- RaBeH4 in Ama2: r2SCAN mean electron effective mass 0.57 m_e
- YZn11Ga in C2/m: r2SCAN electrons per atom (filled shells, Y 4d) 3.0, band centre from the Fermi level (filled shells, Y 4d) -2.35 eV, electrons per atom (filled shells, Zn 3d) 10, band centre from the Fermi level (filled shells, Zn 3d) -7.98 eV, electrons per atom (filled shells, Ga 4s) 1.5, band centre from the Fermi level (filled shells, Ga 4s) -7.54 eV
- Cr2SbS2 in P2_1/m, No. 11: r2SCAN mean Bader basin volume (Cr) 10.7 Å³, mean Bader basin volume (Sb) 28.3 Å³, mean Bader basin volume (S) 24.8 Å³
- NaMnInF6 in P4_2nm, No. 102: r2SCAN+U electrons per atom (filled shells, Mn 3d) 5.1, band centre from the valence band top (filled shells, Mn 3d) -1.52 eV, electrons per atom (filled shells, In 5s) 0.4, band centre from the valence band top (filled shells, In 5s) -6.61 eV, electrons per atom (filled shells, In 5p) 0.5, band centre from the valence band top (filled shells, In 5p) -4.98 eV
- K3PaV2O8 in C2/m: r2SCAN electrons per atom (filled shells, K 3p) 6.0, band centre from the valence band top (filled shells, K 3p) -14.59 eV, electrons per atom (filled shells, Pa 6d) 1.6, band centre from the valence band top (filled shells, Pa 6d) -5.75 eV, electrons per atom (filled shells, Pa 5f) 1.5, band centre from the valence band top (filled shells, Pa 5f) -4.55 eV
- YScCu3 in Cmcm, No. 63: r2SCAN mean Bader charge (Y) 1.68 e, mean Bader charge (Sc) 1.48 e, mean Bader charge (Cu) -1.05 e
- K2CoNpO6 in I4/mmm, No. 139: HSE06 calculated band gap 2.24 eV
- NdMoO4Cl in Pbam, No. 55: r2SCAN mean electron effective mass 2.50 m_e
- Zn2Cr2O7 in Cm, No. 8: r2SCAN+U elastic constant (C44) 53.6 GPa, elastic constant (C55) 35.5 GPa, elastic constant (C66) 28.6 GPa, elastic constant (C15) 29.4 GPa, elastic constant (C25) 15.9 GPa, elastic constant (C35) 20.4 GPa
- C12H18N6O in C2/c, No. 15: r2SCAN+rVV10 electron mass (along [10−1]) 3.4 m_e, electron mass (at 13° from [101]) 32 m_e
- C9H14AgN3O5 in P-1: r2SCAN+rVV10 calculated band gap 1.26 eV
- Ba2Pd3AuGa4 in P-4m2: r2SCAN elastic constant (C11) 105 GPa, elastic constant (C12) 50.8 GPa, elastic constant (C13) 65.7 GPa, elastic constant (C33) 90.6 GPa, elastic constant (C44) 25.5 GPa, elastic constant (C66) 3.3 GPa
- Sc5ZrSb6 in C2/m: r2SCAN+rVV10 volume 25.0 Å³/atom
- TbRuB2 in Pnma, No. 62: r2SCAN mean Bader basin volume (Tb) 14.7 Å³, mean Bader basin volume (Ru) 16.8 Å³, mean Bader basin volume (B) 9.2 Å³
- Pd6AuAs in C2/m, No. 12: r2SCAN plasma frequency 4.56 eV, rms Fermi velocity 4.77 ×10⁵ m/s, resistivity times mean free path 12.4 ×10⁻¹⁶ Ω m², lowest plasma frequency 4.22 eV, highest plasma frequency 4.80 eV, resistivity times mean free path along best axis 11.0 ×10⁻¹⁶ Ω m²
- Ba3SrTc2N6 in P-3m1, No. 164: r2SCAN mean electron effective mass 2.40 m_e
- ZrPtZn2 in F-43m, No. 216: r2SCAN mean Bader charge (Zr) 1.61 e, mean Bader charge (Pt) -1.68 e, mean Bader charge (Zn) 0.03 e
- Sr2Cu2CoAlO7 in Ima2, No. 46: r2SCAN+U electrons per atom (filled shells, Cu 3d) 9.2, band centre from the valence band top (filled shells, Cu 3d) -3.86 eV, electrons per atom (filled shells, Co 3d) 6.9, band centre from the valence band top (filled shells, Co 3d) -4.44 eV, electrons per atom (filled shells, Al 3p) 0.7, band centre from the valence band top (filled shells, Al 3p) -4.48 eV
- RaCeCl4 in C2/c, No. 15: r2SCAN+U electrons per atom (filled shells, Ce 5d) 1.5, band centre from the valence band top (filled shells, Ce 5d) -4.17 eV, electrons per atom (filled shells, Ce 4f) 1.4, band centre from the valence band top (filled shells, Ce 4f) -0.98 eV, electrons per atom (filled shells, Cl 3p) 5.6, band centre from the valence band top (filled shells, Cl 3p) -6.08 eV
- Sc4Co5Al in P4/mmm, No. 123: r2SCAN formation energy -0.31 eV/atom
- rubidium hexatitanate in C2/m, No. 12: r2SCAN elastic constant (C46) 0.9 GPa
- AgAuAl in Cmcm, No. 63: r2SCAN resistivity times mean free path along worst axis 13.9 ×10⁻¹⁶ Ω m²
- AcRhBr in R-3m, No. 166: r2SCAN+rVV10 volume 30.3 Å³/atom
- YV2Ir2 in I4/mmm, No. 139: r2SCAN+SOC orbital moments (spins along c, V) -0.014 μB, orbital moments (spins along a, V) -0.016 μB